{"compound": "thermal ALD of IrSi on Si-terminated IrSi(011) (axes b < a < c) from IrH(PF3)4, then SiH2Cl2", "system": "doses: 10 Pa for 2 s then 100 Pa for 10 s, with 5 s purges", "method": "a mean-field microkinetic model on RPBE//rev-vdW-DF2 (worse than guessing on published processes)", "remark": "this model missed its lab check; growth from the precursor alone may be false; some by-products' volatility is assumed; saturation is unsure, as dense layers rebuild the surface; no growth of IrSi; that may be false, as this functional puts deposition too far uphill", "net growth per cycle (GPC) of Ir at 400 °C [atoms/nm²]": 0.00, "net growth per cycle (GPC) of Si at 400 °C [atoms/nm²]": 0.00}
{"compound": "thermal atomic layer deposition of iridium from [Ir(C2H4)2(acac)] and B2H6 on the Ir(211) surface", "system": "doses: 10 Pa for 2 s then 100 Pa for 10 s, with 5 s purges, acac: acetylacetonate", "method": "a mean-field microkinetic model on optB88-vdW//rev-vdW-DF2 (worse than guessing on published processes)", "remark": "this model missed its lab check; every site acts as a step edge in the model; the model has no sink for the precursor's carbon, so any that stays limits growth; saturation is unsure, as dense layers rebuild the surface; no growth of Ir, with solid B favoured; that may be false, as this functional puts deposition too far uphill", "net growth per cycle (GPC) of Ir at 200 °C [atoms/nm²]": 0.00, "net growth per cycle (GPC) of Ir at 300 °C [atoms/nm²]": 0.011, "net growth per cycle (GPC) of Ir at 400 °C [atoms/nm²]": 0.064}